We ran hybrid DFT (HSE06) on triclinic BrMoTe4 (space group P-1) and found that its calculated least direct gap is 1.38 eV.